The (11-20) surface of Ba2PI (R-3m) (4.7 Å film) was studied in vdW-DF-C09, where its computed smallest direct gap equals 2.014 eV.
monoclinic Cs₂Tl₃Cl₅(010) surface (C2/m) (t_film = 6.8 Å) was studied in hybrid DFT (HSE06), where its computed smallest direct gap equals 3.832 eV.